With GGA-PBEsol, we obtain for Fe5Pt2Ni5 [C2/m] a mean atomic volume of 11.6 A^3/atom.
Calculations on the (010) surface plane of In3Al2NP4 [Cm] (thickness t = 5.9 Å) with HSE12+SOC yield an ionisation energy of 6.00 eV.
Calculations on Mg2GaAl2 [P2/m] with MS-B86bl yield an E_f of -0.03 eV/atom.
Calculations on ScGaAlP3 [C222] with PET-OMAD-S (machine-learned potential) yield an E_f of -0.57 eV/atom.
Calculations on a slab cut parallel to the (110) plane of zirconium oxide (thickness ≈ 7 Å, Se substituted for the outermost O) with LDA yield an ionisation energy of 4.83 eV.
Calculations on the (11-20) surface plane of ordered Cs0.5Rb0.5CdP [P-3m1] (thickness t = 8.8 Å) with HSE yield a theoretical band-gap energy of 1.62 eV.
With PBEsol+SOC, we obtain for TbIr2Ge2 [P4/nmm] a DOS near E_F (about ±0.2 eV) of 1.781 states/eV per atom, a largest local magnetic moment (spin contribution) of 5.673 μ_B and a maximum absolute site-resolved orbital moment m_orb of 1.772 μ_B.
Calculations on NaAgTa2N4 [I-4] with vdW-DF3-opt1 yield a hole effective mass m_h* harmonically averaged over directions of 1.119 m₀ and an energy relative to the composition-weighted average of NaTaN2 and AgTaN2 in their I-42d forms of -0.367 meV atom⁻¹.
With HSE12s, we obtain for In2HgTe2 [P-1] a DOS near E_F (about ±0.4 eV) of 0.315 states/eV per atom.
Calculations on the (100) surface plane of Pt5Zn2Al [Pbam] (thickness t = 10.8 Å) with HSE yield a work function of 4.93 eV.
Calculations on Fe substituting for Ir in ZnIrF6 [R-3] (1 in 4) with r2SCAN+rVV10 (remark: doubtful: it includes the strain energy of another functional's geometry) yield a substitution energy E_sub of -3.41 eV.
Calculations on the (11-20) surface plane of Ni2Cu2Al3 [R3m] (thickness t = 4.0 Å) with AM05 yield a DOS near E_F (about ±0.2 eV) of 0.904 states/eV per atom.
With r²SCAN, we obtain for an As-on-Sn substitution (As_Sn) in RuAgSn4 [Fmmm] (1/16 substitution) a DOS near E_F (about ±0.4 eV) of 0.329 states/eV per atom.
With rMS-RPBEl, we obtain for the (111) surface plane of VRu3 [Pm-3m] (thickness t = 13.0 Å) a DOS near E_F (about ±0.2 eV) of 1.057 states/eV per atom.
With GGA-PBEsol, we obtain for ordered In0.4Al0.6P [R3m] a theoretical direct band gap of 1.522 eV.
With GGA-PBEsol, we obtain for W substituting for Ti in half-Heusler TiPtGe [F-43m] (1 in 8) (remark: doubtful: the moment doesn't fit the electron count, so bands are partly filled on this k-mesh) a theoretical maximum gap around the Fermi energy of 0.701 eV and a theoretical HOMO-LUMO gap of 0.000 eV.
With GAM, we obtain for a Pb-on-Ga substitution (Pb_Ga) in Mg2RhGa [P63/mmc] (1/8 substitution) (remark: doubtful: it includes the strain energy of another functional's geometry) a substitution energy E_sub of 1.10 eV.
With PBEsol+DMFT, we obtain for an Al-on-Mn substitution (Al_Mn) in full-Heusler MnCo2Ge (25% Al-doped) a largest long-lived d-shell local moment in the paramagnetic state of 3.392 μ_B and a maximum equal-time d-shell moment of 3.572 μ_B.
With GGA-PBEsol, we obtain for IrCo5Ni [Cm] a magnetic moment of 1.28 μB per atom.
Calculations on a neutral Sc interstitial in Sc6PtTe2 [P31m] (27-atom cell, from the pure elements) with optB88-vdW (remark: doubtful: it includes the strain energy of another functional's geometry) yield a formation energy E_f of 3.17 eV.
Calculations on a Ta-on-Zr substitution (Ta_Zr) (14-fold site) in Zr4In2N [I41/amd] (1/16 substitution) with r2SCAN+SOC yield a DOS near E_F (about ±0.4 eV) of 0.559 states/eV per atom.
Calculations on ordered W0.5Mo0.5Rh [Pmm2] with WC yield a DOS near E_F (about ±0.4 eV) of 0.783 states/eV per atom.
Calculations on the (100) surface plane of CaPt2Ga2 [I4/mmm] (thickness t = 8.2 Å) with optB88-vdW (remark: doubtful: it includes the strain energy of another functional's geometry) yield an E_surf of 1.14 J/m^2.
With r²SCAN, we obtain for the (010) surface plane of PtGeSb [P21/c] (thickness t = 6.4 Å) an E_vac − E_CBM of 4.46 eV.
With PBEsol+DMFT, we obtain for Co2AlSi2 [P-3m1] a largest long-lived d-shell local moment in the paramagnetic state of 0.057 μ_B and a maximum equal-time d-shell moment of 1.284 μ_B.
With GGA-PBEsol, we obtain for Lu3ScHfN4 [Cm] a mean atomic volume of 13.8 A^3/atom.
Calculations on ordered CdS0.6Se0.4 [Immm] with LDA (remark: doubtful: it includes the strain energy of another functional's geometry) yield an E_f of -0.52 eV/atom.
Calculations on the (100) surface of Pt4Cu5Al [P-1] (8.4 Å film) with r²SCAN yield an E_surf of 1.93 J/m^2.
With HISS+SOC, we obtain for a 2D sheet of ZrTeS4 [P2/m] (1 monolayer) (remark: doubtful) a hole effective mass m_h* harmonically averaged over directions of 0.316 m₀.
Calculations on Zr2VCo3 [R-3m] with LAK (remark: doubtful: it includes the strain energy of another functional's geometry) yield an E_f of -0.04 eV/atom.
Calculations on a Li-on-Au substitution (Li_Au) in TiAu4 [C2/m] (1/24 substitution) with GGA-PBEsol yield a substitution energy E_sub of -0.55 eV.
With PET-OMat-S (machine-learned potential), we obtain for the (110) surface of Hf3Ru2Ir [P4/mmm] (9.2 Å film) an E_surf of 1.81 J/m^2.